LiGaS2 (Amm2)
functional: DFT-PBEsol
total energy with respect to the I-42d-ordered phase: 130.7 meV/atom

orthorhombic BeSiSb2 (Pmm2)
functional: SevenNet-l3i5 (machine-learned potential)
total energy with respect to the I-42d-ordered phase: 2.731 meV/atom

monoclinic CuGaO2 (C2), ordered, space group C2
functional: DFT-PBEsol
total energy with respect to the I-42d-ordered phase: 51.65 meV/atom

orthorhombic AgGaSe2 (Pmn21)
functional: MACE-MPA-0 (machine-learned potential)
total energy with respect to the I-42d-ordered phase: 80.89 meV/atom

AgAlS2 (P-4m2)
functional: r2SCANh
remark: doubtful: it includes the strain energy of another functional's geometry
total energy with respect to the I-42d-ordered phase: 38.83 meV/atom

orthorhombic MgZnSe2 (Pmm2)
functional: hybrid DFT (HSE06)
total energy with respect to the I-42d-ordered phase: 3.177 meV/atom